First-principles data

Within r2SCAN ΔSCF, N incorporated on the O sublattice (N_O) in monoclinic InGaZnO4 (No. 10) (Ga and Zn ordered in rows, charge -1, on the O site with 2 Ga at 1.90 Å and 2 Zn at 1.99 to 2.34 Å, atom: Zn with 1 N at 1.93 Å and 4 O at 2.00 to 2.48 Å, 1.9 Å from the defect) (remark: such values missed their lab check, which had only other elements) is found to have a Zn 2p core-level shift relative to the perfect crystal of -0.77 eV, an initial-state Zn 2p binding-energy shift with respect to the pristine crystal of -0.51 eV and a core-hole screening component of the zinc 2p XPS chemical shift vs. the defect-free crystal of -0.26 eV. Within HSE06 ΔSCF on r2SCAN geometries, a Zn atom (neighbours O at 1.91, 1.94, 2.05 and 2.07 Å; nearest metal Zn at 2.86 Å; 2.52 Å from the defect) at interstitial H (charge +1; as a hydroxyl; nearest metals Zn at 2.5 Å, Zn at 2.5 Å, Zn at 2.5 Å, Zn at 2.6 Å and Zn at 2.7 Å) in amorphous In-Zn oxide (In:Zn = 1:3) (remark: not checked against measurements; a learned potential made the glass; without the cell's charged background, about 0.2 eV higher per unit of positive charge) is found to have a ΔBE(Zn 2p) relative to the Zn mean in the defect-free film of -0.15 eV. A Zn atom (with a share of the trapped electrons; neighbours O at 2.05, 2.07 and 2.21 Å; nearest metal Zn at 2.50 Å; 2.33 Å from the defect) at interstitial H (charge -1; as a hydroxyl; nearest metals Zn at 2.3 Å, Zn at 2.4 Å, Ga at 2.5 Å, Zn at 2.5 Å and Zn at 2.6 Å) in amorphous Ga-Zn oxide (Ga:Zn = 1:5) was studied in LAK ΔSCF on r2SCAN geometries (remark: not checked against measurements; a learned potential made the glass; it may ionize in a larger cell; metals trap two of the electrons, and in HSE06 such forms are almost never as stable as charge +1; includes a lasting rearrangement of the glass; without the cell's charged background, about 0.2 eV higher per unit of positive charge), where its ΔBE(Zn 2p) relative to the Zn mean in the defect-free film equals -0.08 eV. Within PBEsol ΔSCF on r2SCAN geometries, N incorporated on the O sublattice complexed with In incorporated on the Zn sublattice (N_O–In_Zn) in wurtzite ZnO (charge 0, atom: Zn with 1 N at 1.93 Å and 3 O at 1.99 to 2.00 Å, 1.9 Å from the defect) (remark: such values missed their lab check, which had only other elements) is found to have a Zn 2p core-level shift relative to the perfect crystal of -0.38 eV. A Zn atom (with a share of the trapped electrons; neighbours O at 2.03, 2.03 and 2.04 Å; nearest metal Zn at 2.67 Å; 1.66 Å from the defect) at an O vacancy holding one H (charge -1; as H on metal; the missing O was bonded to 1 Ga and 2 Zn; nearest metals Zn at 1.6 Å, Zn at 1.7 Å, Zn at 2.1 Å, Zn at 2.2 Å and Zn at 3.3 Å) in a-In–Ga–Zn–O with cation ratio In:Ga:Zn = 1:1:4 was studied in HSE06 ΔSCF on r2SCAN geometries (remark: not checked against measurements; a learned potential made the glass; it may ionize in a larger cell; metals trap two of the electrons, and in HSE06 such forms are almost never as stable as charge +1; includes a lasting rearrangement of the glass; without the cell's charged background, about 0.2 eV higher per unit of positive charge), where its ΔBE(Zn 2p) relative to the Zn mean in the defect-free film equals -0.09 eV. A Zn atom (with a share of the trapped electrons; neighbours O at 1.97, 1.97 and 2.20 Å; nearest metal Zn at 2.47 Å; 3.68 Å from the defect) at interstitial H (charge -1; as a hydroxyl; nearest metals Ga at 2.5 Å, Ga at 2.6 Å, Ga at 2.6 Å, In at 2.7 Å and Ga at 3.4 Å) in amorphous In-Ga-Zn oxide (In:Ga:Zn = 1:2:1) was studied in r2SCAN ΔSCF (remark: not checked against measurements; a learned potential made the glass; metals trap two of the electrons, and in HSE06 such forms are almost never as stable as charge +1; includes a lasting rearrangement of the glass; without the cell's charged background, about 0.2 eV higher per unit of positive charge), where its ΔBE(Zn 2p) relative to the Zn mean in the defect-free film equals -0.33 eV. The metal atom (of those within 4 Å) whose 1s level changes most at an O vacancy (charge +2) in a-In–Ga–Zn–O with cation ratio In:Ga:Zn = 1:1:2 was studied in LAK ΔSCF on r2SCAN geometries (remark: not checked against measurements; a learned potential made the glass; without the cell's charged background, about 0.2 eV higher per unit of positive charge; some sites include a lasting rearrangement of the glass), where its Zn 2p binding energy minus its mean value in the defect-free film (averaged over 9 Zn sites) equals 0.72 eV, its Zn 2p CLS (min. of 9 Zn sites, site BE minus average Zn BE in the defect-free film) equals 0.50 eV and its XPS binding-energy shift of Zn 2p from the zinc average in the defect-free film (highest value among 9 sites where the probed atom is Zn) equals 0.95 eV. A Zn atom (neighbours O at 1.98, 2.00 and 2.05 Å; H at 1.62 Å; nearest metal Zn at 3.00 Å; 1.62 Å from the defect) at an O vacancy holding one H (charge -1; as H on metal; the missing O was bonded to 1 Ga and 2 Zn; nearest metals Ga at 1.5 Å, Zn at 1.7 Å, Zn at 1.8 Å, Zn at 2.7 Å and Ga at 3.3 Å) in a-In–Ga–Zn–O with cation ratio In:Ga:Zn = 1:3:6 was studied in LAK ΔSCF on r2SCAN geometries (remark: not checked against measurements; a learned potential made the glass; metals trap two of the electrons, and in HSE06 such forms are almost never as stable as charge +1; without the cell's charged background, about 0.2 eV higher per unit of positive charge), where its ΔBE(Zn 2p) relative to the Zn mean in the defect-free film equals -0.09 eV. A Zn atom (with a share of the trapped electrons; neighbours O at 1.94, 1.99 and 2.17 Å; nearest metal In at 2.54 Å; 3.84 Å from the defect) at interstitial H (charge -1; as a hydroxyl; nearest metals Zn at 2.4 Å, In at 2.5 Å, Zn at 2.7 Å, Zn at 2.7 Å and In at 2.9 Å) in amorphous In-Ga-Zn oxide (In:Ga:Zn = 2:1:2) was studied in r2SCAN ΔSCF (remark: not checked against measurements; a learned potential made the glass; metals trap two of the electrons, and in HSE06 such forms are almost never as stable as charge +1; includes a lasting rearrangement of the glass; without the cell's charged background, about 0.2 eV higher per unit of positive charge), where its ΔBE(Zn 2p) relative to the Zn mean in the defect-free film equals -0.08 eV.